Interstitial Ge in Ge2AsTe6 in C2/c was studied in r²SCAN+rVV10 (remark: with the framework broken), where its Ge–host binding energy for a single guest atom equals -0.01 eV.